DFT results

Cu3NbTe3S (space group #160), hole carriers by r2SCAN + SOC (remark: The undoped crystal's own electrons and holes change the coefficient by 10 μV/K or more up to 10¹⁸ per cm³ at 900 K, and the second set's often at heavier doping and lower temperature too. Those values hang on the gap, and on giving electrons and holes the same relaxation time. r2SCAN usually makes a gap too narrow. HSE06 gives these bands a gap of 1.39 eV) -> peak relaxation-time-normalized power factor at 300 K with S at least 100 μV K⁻¹ in absolute value 2.5 ×10¹⁰ W/(m K² s), peak relaxation-time-normalized power factor at 600 K with S at least 100 μV K⁻¹ in absolute value 13 ×10¹⁰ W/(m K² s)
cesium cobalt oxide Cs2CoO3 (space group #64), at 300 K by r2SCAN+U -> ω at 50% κ_ph accumulation (100 nm grains) 38 cm-1, ω at 90% κ_ph accumulation (100 nm grains) 263 cm-1
sulvanite-type Cu3TaSe4 by r2SCAN + SOC -> intrinsic electrical conductivity divided by the relaxation time at 900 K 0.00027 ×10¹⁸ per Ω m s
Hf-Nb compound HfNb15 (space group #221) by r2SCAN meta-GGA -> Δ_SC 3.8 meV, relative spread of SC gap values 17 %, London penetration depth λ_L 44 nm, coherence length 9.9 nm, electronic heat capacity coefficient renormalised by electron-phonon coupling 160 mJ/(K² mol of formula units), DOS at E_F summed over both spin channels 1.47 per eV per atom
Pb3SnTe4 (space group P4/mmm), electrons by HSE06 + SOC -> Seebeck coefficient S at T = 600 K and doping concentration 1e+18 cm⁻³ -51 μV/K, Seebeck coefficient S at T = 600 K and doping concentration 1e+19 cm⁻³ -132 μV/K, Seebeck coefficient S at T = 600 K and doping concentration 1e+20 cm⁻³ -95 μV/K
lanthanum gallium telluride LaGaTe2 (space group #11), at 300 K by r2SCAN+rVV10 -> 50% quantile of the κ_L-weighted phonon frequency distribution 26 cm-1, 90% quantile of the κ_L-weighted phonon frequency distribution 89 cm-1
L10 FePd by r2SCAN meta-GGA -> mean linear CTE at 300 K 14.4 ppm/K, α_L (full QHA, 300 K) 17.6 ppm/K, electronic part of the thermal expansion 0.2 ppm/K, Grüneisen parameter γ at 300 K 2.58, thermal pressure slope α_V·K_T at 300 K 7.5 MPa/K, zero-point lattice expansion ΔV/V 0.48 % of volume
STAS (Sr3Al3TaSi2O14), at 300 K by r2SCAN meta-GGA -> lattice thermal conductivity κ_L in the a direction 2.2 W/m·K, lattice thermal conductivity κ_l in the b direction 2.2 W/m·K, lattice thermal conductivity along the c axis 3.8 W/m·K
yttrium aluminum sulfide YAlS3 (space group #62), hole carriers by HSE06 + SOC -> Seebeck coefficient S at T = 300 K and doping concentration 1e+18 cm⁻³ 481 μV/K, Seebeck coefficient S at T = 300 K and doping concentration 1e+19 cm⁻³ 289 μV/K, Seebeck coefficient S at T = 300 K and doping concentration 1e+20 cm⁻³ 134 μV/K, Seebeck coefficient S at T = 300 K and doping concentration 1e+21 cm⁻³ 48 μV/K
Li2TeO4 (space group #91), electron carriers by r2SCAN + SOC -> Seebeck coefficient S at T = 600 K and doping concentration 1e+18 cm⁻³ -525 μV/K, Seebeck coefficient S at T = 600 K and doping concentration 1e+19 cm⁻³ -328 μV/K, Seebeck coefficient S at T = 600 K and doping concentration 1e+20 cm⁻³ -149 μV/K, Seebeck coefficient S at T = 600 K and doping concentration 1e+21 cm⁻³ -40 μV/K
La4N2S3 (space group #58) by r2SCAN + SOC -> undoped Seebeck coefficient at 900 K in the density-of-states scattering model -470 μV/K
Sc5Si3 (space group P63/mcm) by r2SCAN meta-GGA -> temperature coefficient of resistivity at 300 K 0.38 % per K, 77 K resistivity 12 μΩ cm, ρ_wire (8 nm, 300 K, best of three axes) 120 μΩ cm, current-weighted electron mean free path at 300 K 3.7 nm, transport relaxation time τ_tr (Drude model, 300 K) 16 fs, Wiedemann–Franz electronic thermal conductivity at 300 K 7.9 W/m·K
Ba3CoSb2O9 (space group #164) by r2SCAN+U (remark: without LO-TO splitting) -> maximum zone-center phonon frequency (no LO-TO splitting) 728 cm-1
calcium vanadium nitride Ca2VN3 (space group #15), electron carriers by HSE06 + SOC -> Seebeck coefficient S at T = 900 K and doping concentration 1e+18 cm⁻³ -760 μV/K, Seebeck coefficient S at T = 900 K and doping concentration 1e+19 cm⁻³ -561 μV/K, Seebeck coefficient S at T = 900 K and doping concentration 1e+20 cm⁻³ -363 μV/K, Seebeck coefficient S at T = 900 K and doping concentration 1e+21 cm⁻³ -169 μV/K
bismuth tungsten oxide Bi2WO6 (space group #36), electron carriers by HSE06 + SOC -> Seebeck coefficient S at T = 900 K and doping concentration 1e+18 cm⁻³ -643 μV/K, Seebeck coefficient S at T = 900 K and doping concentration 1e+19 cm⁻³ -445 μV/K, Seebeck coefficient S at T = 900 K and doping concentration 1e+20 cm⁻³ -249 μV/K, Seebeck coefficient S at T = 900 K and doping concentration 1e+21 cm⁻³ -86 μV/K
scandium tungsten oxide Sc6WO12 (space group #148), W(4f7/2) photoemission peak by HSE06 hybrid DFT -> E_B measured from E_VBM 32.61 eV
iron palladium oxide Fe2PdO5 (space group #15) by r2SCAN+U -> one-dimensional rms displacement of Fe atoms at 0 K 0.039 Å, one-dimensional rms displacement of Pd atoms at 0 K 0.029 Å, one-dimensional rms displacement of O atoms at 0 K 0.054 Å
m-ZrO2, at 600 K by r2SCAN meta-GGA -> lattice thermal conductivity κ_L in the a direction 4.9 W/m·K, lattice thermal conductivity κ_l in the b direction 6.0 W/m·K, lattice thermal conductivity along the c axis 4.6 W/m·K
rubidium cobalt sulfide Rb2CoS2 (space group #72), at 300 K by r2SCAN+rVV10 -> median group velocity of heat-carrying phonons along the direction of highest thermal conductivity 1.4 km/s, median τ_ph (heat carriers, highest-κ direction) 6.6 ps
hafnium tin oxide Hf3SnO8 (space group #3) by r2SCAN meta-GGA (remark: signs depend on the cell's orientation) -> electronic contribution to the Pockels coefficient r22 0.07 pm/V, electronic contribution to the Pockels coefficient r63 -0.06 pm/V, electronic contribution to the Pockels coefficient r43 -0.06 pm/V, electronic contribution to the Pockels coefficient r32 -0.06 pm/V, electronic contribution to the Pockels coefficient r12 0.03 pm/V, electronic contribution to the Pockels coefficient r61 0.03 pm/V
Ag2Ga2GeO6 (space group #12), electron carriers by HSE06 + SOC -> Seebeck coefficient S at T = 300 K and doping concentration 1e+18 cm⁻³ -378 μV/K, Seebeck coefficient S at T = 300 K and doping concentration 1e+19 cm⁻³ -190 μV/K, Seebeck coefficient S at T = 300 K and doping concentration 1e+20 cm⁻³ -57 μV/K
BaZnB2O5 (space group #5) by r2SCAN meta-GGA -> vibrational Helmholtz free energy at 50 K 94 meV per atom, vibrational Helmholtz free energy at 100 K 92 meV per atom, vibrational Helmholtz free energy at 200 K 81 meV per atom, vibrational Helmholtz free energy at 298 K 64 meV per atom, vibrational Helmholtz free energy at 600 K -18 meV per atom, vibrational Helmholtz free energy at 1000 K -178 meV per atom
barium zirconium titanium oxide Ba4Zr3TiO12 (space group #123), electron carriers by r2SCAN + SOC -> Seebeck coefficient S at T = 600 K and doping concentration 1e+18 cm⁻³ -537 μV/K, Seebeck coefficient S at T = 600 K and doping concentration 1e+19 cm⁻³ -339 μV/K, Seebeck coefficient S at T = 600 K and doping concentration 1e+20 cm⁻³ -144 μV/K
NiCr5S8 (space group P2/m), at 600 K by r2SCAN meta-GGA -> ω at 50% κ_ph accumulation (100 nm grains) 82 cm-1, ω at 90% κ_ph accumulation (100 nm grains) 184 cm-1